Simulation summary

Si-H oxidation of Si(OH)2F-H by HO2⁻(aq), 3 additional explicit water molecules, 1 M etchant, stepwise oxidation / LC-ωPBE-D3(BJ)/SMD//B3LYP-D4 (remark: this method missed its lab check) / Gibbs energy barrier at 25 °C (largest rise from the reactants or any minimum reached first): 89.3 kJ/mol / log10 of the Eyring rate per bond in s⁻¹ (25 °C, 1 mol/L of etchant): -2.9